First-principles data

We ran r²SCAN on orthorhombic Sc4VP5 (Immm) and found that its ρ is 3.547 g/cm3, its average nearest-neighbor distance ⟨d_NN⟩ is 2.592 Å, its unit-cell parameter a is 3.729 Å, its lattice constant b is 5.251 Å, its unit-cell parameter c is 18.44 Å and its mean distance between the vanadium site and the 6 closest atoms is 2.561 Å.
We ran r²SCAN on triclinic Sc2Re2BC2 (P1) and found that its ρ is 9.036 g/cm3, its average nearest-neighbor distance ⟨d_NN⟩ is 2.097 Å, its unit-cell parameter a is 5.881 Å, its lattice constant b is 6.287 Å, its unit-cell parameter c is 6.331 Å and its mean distance between the rhenium site and the 4 closest atoms is 2.066 Å.
We ran r²SCAN on Ca2AgCuAs2 (P-6m2) and found that its ρ is 5.227 g/cm3, its average nearest-neighbor distance ⟨d_NN⟩ is 2.720 Å, its unit-cell parameter a is 4.326 Å, its unit-cell parameter c is 7.868 Å and its mean distance between the copper site and the 3 closest atoms is 2.498 Å.
When orthorhombic TaIr (Pnma) is calculated with r²SCAN, the ρ is 19.07 g/cm3 and the mean distance between the iridium site and the 11 closest atoms is 2.794 Å.
When tetragonal Ti2WHf3 (P4/mmm) is calculated with r²SCAN, the ρ is 11.59 g/cm3, the average nearest-neighbor distance ⟨d_NN⟩ is 2.912 Å, the unit-cell parameter a is 3.297 Å, the unit-cell parameter c is 10.75 Å and the average first-shell bond length around the Hf site is 3.082 Å.
When cubic MgNi3O4 (Pm-3n) is calculated with r²SCAN, the ρ is 5.961 g/cm3, the average nearest-neighbor distance ⟨d_NN⟩ is 1.920 Å, the unit-cell parameter a is 5.281 Å and the mean distance between the magnesium site and the 8 closest atoms is 2.287 Å.
We ran r²SCAN on In3AlP2Sb2 (Pm) and found that its ρ is 4.879 g/cm3, its average nearest-neighbor distance ⟨d_NN⟩ is 2.544 Å, its unit-cell parameter a is 7.492 Å, its lattice constant b is 8.656 Å, its unit-cell parameter c is 7.527 Å and its lattice angle β of the conventional cell is 109.3 °.
When rhombohedral WMo2Si2C5 (R3m) is calculated with r²SCAN, the ρ is 6.912 g/cm3, the average nearest-neighbor distance ⟨d_NN⟩ is 1.947 Å, the unit-cell parameter a is 3.117 Å, the unit-cell parameter c is 42.14 Å and the mean distance between the molybdenum site and the 4 closest atoms is 2.033 Å.